First-principles data

crystal	case	theory	remark	lowest Hirshfeld spin population on a single Cl atom	maximum Hirshfeld net spin (α − β) at any one chlorine centre
gaseous V(NtBu)Cl3⁺	doublet, cation of: (tert-butylimido)trichlorovanadium	ωB97X-D3(BJ)	the ion is at best metastable	-0.02	0.13